LaSnO2Br (space group Cm); DFT-r2SCAN; total-energy difference E − E(ordered I4mm): 25.31 meV/atom
VWMoPd (space group P4mm), P4mm order with 29% unlike pairs; r2SCAN+SOC (remark: doubtful: it includes the strain energy of another functional's geometry); total-energy difference E − E(ordered I4mm): -22.10 meV/atom
Sc₄In₃N₇ (space group No. 139), I4/mmm ordered phase, 57% dissimilar pairs; TPSS (remark: doubtful: it includes the strain energy of another functional's geometry); total-energy difference E − E(ordered I4mm): 18.23 meV/atom
SrLaVO4 (space group Cmcm); DFT-PBEsol; total-energy difference E − E(ordered I4mm): 2.009 meV/atom; ν (Hill average): 0.288; vL (polycrystal): 6.456 km s⁻¹; polycrystalline shear wave velocity: 3.524 km s⁻¹; ΘD (elastic): 496.9 K
InGaAlSb₃ (space group No. 1), P1 configuration; DFT-HSE06 (remark: doubtful: it includes the strain energy of another functional's geometry); total-energy difference E − E(ordered I4mm): -0.819 meV/atom
Ti₄NbW₃Cu₄ (space group No. 38); HSE12s (remark: doubtful: it includes the strain energy of another functional's geometry); total-energy difference E − E(ordered I4mm): 2.363 meV/atom
BaSrCa4P2Bi2 (space group P4mm), P4mm order with 100% unlike pairs; DFT-r2SCAN; total-energy difference E − E(ordered I4mm): 3.695 meV/atom
Hf4Ag3PdCu4 (space group Amm2); SOGGA (remark: doubtful: it includes the strain energy of another functional's geometry); total-energy difference E − E(ordered I4mm): -1.034 meV/atom
W₂IrRh₃Al₂ (space group No. 63); OFR2 (remark: doubtful: it includes the strain energy of another functional's geometry); total-energy difference E − E(ordered I4mm): -0.719 meV/atom
CaPd₅AlGa (space group No. 65); DFT (LDA) (remark: doubtful: it includes the strain energy of another functional's geometry); total-energy difference E − E(ordered I4mm): 0.474 meV/atom